crystal	space group	system	functional	remark	result
(010) Y₆Sb₅Se surface	C2/m	film thickness 19.2 Å	HSE06 hybrid DFT	-	electronic density of states near the Fermi level (within about 0.2 eV) 0.226 states/eV per atom
(101) ordered W₁.₅Mo₀.₅Cr surface	P4/mmm	film thickness 11.6 Å	vdW-DF2	doubtful: it includes the strain energy of another functional's geometry	surface energy σ 2.89 J/m^2
CdI2	-	Hg substituting for Cd in a sheet, 1 in 16	r2SCAN meta-GGA	-	E_vac − E_VBM 6.65 eV
SrZn₂	P6₃/mmc	Al_Zn defect (6-fold site), 1 in every 24 substituted	DFT (PBEsol)	-	substitution energy -0.24 eV
Nb₂MoWB₂	Pm	-	r2SCAN meta-GGA	-	calculated density 10.45 g/cm^3; mean nearest-neighbor separation 2.262 Å; average distance between Mo and its 9 nearest neighbours 2.747 Å; average distance between W and its 9 nearest neighbours 2.750 Å
Na4GaI5	C2/m	-	PET-OMat-S (machine-learned potential)	-	V/N 35.4 Å^3/atom
CN	-	(010) film, about 11 Å thick, with Ge for the outermost C	HISS	-	computed VBM–CBM gap 0.00 eV
V2MoAu	P4/mmm	(110) surface, 6.6 Å film	vdW-DF3-opt1	-	vacuum work function 4.82 eV